Q: What does r2SCAN+rVV10 give for C10H18I2O4Sn (space group C2/c, monoclinic)?
A: The me* (DOS) is 9.4 m0, the effective density of states at the conduction band edge at room temperature is 7.2e+20 per cm³, the gap to the next-higher conduction band is 0.00 eV, the mh is 2.7 m0, the valence band DOS mass is 5.9 m0 and the Nv at room temperature is 3.6e+20 per cm³.

Q: What does r2SCAN+rVV10 give for C16H11F3O (space group P-1, triclinic)?
A: The me* (DOS) is 8.9 m0, the effective density of states at the conduction band edge at room temperature is 6.7e+20 per cm³, the gap to the next-higher conduction band is 0.20 eV, the mh is 35 m0, the valence band DOS mass is 14 m0 and the Nv at room temperature is 1.3e+21 per cm³.

Task: estimate the r2SCAN result for Rb2NaRuF6 (space group Fm-3m, cubic).
Answer: me* (DOS) 36 m0, effective density of states at the conduction band edge at room temperature 5.5e+21 per cm³, energy distance to the next-lowest conduction band with the same spin orientation 1.46 eV, mh 18 m0, valence band DOS mass 13 m0 and Nv at room temperature 1.2e+21 per cm³

Q: What does r2SCAN give for Pr3Si2S8I (space group C2/c, monoclinic)?
A: The me* (DOS) is 2.5 m0, the effective density of states at the conduction band edge at room temperature is 9.9e+19 per cm³, the gap to the next-higher conduction band is 0.00 eV, the mh is 1.4 m0, the valence band DOS mass is 1.7 m0 and the Nv at room temperature is 5.5e+19 per cm³.